Calculated properties

- Ba2UCuO6 (Fm-3m): PBEsol+U+SOC density of electronic states g(E) within roughly 0.2 eV on either side of the Fermi level 0.753 states/eV per atom
- Y3CoAl3Si2 (P-62m): PBEsol density of electronic states g(E) within roughly 0.2 eV on either side of the Fermi level 0.273 states/eV per atom
- Cu3AsS4 (P-43m): MS-B86bl density of electronic states g(E) within roughly 0.2 eV on either side of the Fermi level 0.304 states/eV per atom
- TaRuCoPt (Pmmm): WC+SOC density of electronic states g(E) within roughly 0.2 eV on either side of the Fermi level 0.683 states/eV per atom, Fermi-surface average of vF 3.700 10⁵ m/s
- Ta5W4Ni (P4/mmm): HISS density of electronic states g(E) within roughly 0.2 eV on either side of the Fermi level 0.593 states/eV per atom
- Nb2CSe2 (R-3m), initial space group R-3m: optB88-vdW density of electronic states g(E) within roughly 0.2 eV on either side of the Fermi level 0.233 states/eV per atom, energy relative to the P-3m1 phase 1.79 meV per atom
- Sr2In6Ga (P-3m1): r²SCAN+SOC (remark: doubtful) density of electronic states g(E) within roughly 0.2 eV on either side of the Fermi level 0.370 states/eV per atom
- Ru4NiAl5 (C2/m): PBEsol density of electronic states g(E) within roughly 0.2 eV on either side of the Fermi level 0.539 states/eV per atom
- MoCl3 (Pm-3m): SCAN density of electronic states g(E) within roughly 0.2 eV on either side of the Fermi level 1.131 states/eV per atom, Fermi-surface average of vF 3.587 10⁵ m/s
- ZrNb2Ti3Ge2Si (Amm2), -1.2% (010) biaxial strain: vdW-DF-cx density of electronic states g(E) within roughly 0.2 eV on either side of the Fermi level 0.357 states/eV per atom
- D019 Ni3Sn, under 8 GPa: LAK density of electronic states g(E) within roughly 0.2 eV on either side of the Fermi level 0.543 states/eV per atom
- Sn3Pb (I-42d): GAM (remark: doubtful: the k-mesh, or the interpolation on it, may be too coarse) density of electronic states g(E) within roughly 0.2 eV on either side of the Fermi level 0.627 states/eV per atom